First-principles data

[r²SCAN] rutile ZnF2: ρ_calc = 4.96 g/cm3, atomization energy per atom = 3.67 eV per atom; vs lab value: density 5 g/cm³ (298 K), cohesive energy 244.8 kcal/mol, or 3.539 eV per atom (298 K, atomization enthalpy)